DFT results

4H-SiC, Ti in an interstitial position, 4H polytype, charge state +2, spin S = 2/2 | r2SCAN | on-site force constant of Ti along the softest direction: 25.7 eV/Å² | Ti self-force constant in the principal direction of intermediate stiffness: 29.9 eV/Å² | maximum principal value of the onsite force-constant tensor Φ$_{ii}$ of the titanium atom: 29.9 eV/Å²